DFT results

Q: What does HSE06 hybrid DFT give for Cl adatom on free-standing monolayer 2H-WS2 (remark: such values missed their lab check)?
A: The transition level above valence band (+1/0) is 0.22 eV, the transition level below conduction band (+1/0) is 2.14 eV, the transition level relative to the vacuum level (+1/0) is -5.89 eV, the transition level above valence band (0/-1) is 1.35 eV, the transition level below conduction band (0/-1) is 1.01 eV and the transition level relative to the vacuum level (0/-1) is -4.77 eV.